First-principles data

According to r²SCAN+rVV10, Rb2BaCr2O8 (R-3m) has an energy of formation of -2.41 eV/atom.
At the r²SCAN+rVV10 level, Cs4IrSn8Sb (I4mm) shows a density of 4.88 g/cm³, an energy above competing phases of 81 meV/atom and a cohesive energy of 3.25 eV/atom.
At the r²SCAN level, the (21-31) surface of Zr4W3Re5 (R-3m) shows a surface energy of 3.15 J/m2.
According to r²SCAN, LaIr (I41md) has an energy of formation of -0.44 eV/atom.
At the HSE06 level, Li11GaMo6O24 (P1) shows a volume of 13.9 Å³/atom.
According to r²SCAN+U, Sr39LaCu15CdO64 (C2) has a net moment of 0.00 μB/atom.
At the r²SCAN level, the (1 0 -1) surface of Rh5Bi8 (P-1) shows a surface energy of 0.62 J/m2.
According to r²SCAN+rVV10, the (1 0 1) surface of La2MgO2Se2 (P42/nmc) has a surface energy of 1.01 J/m2.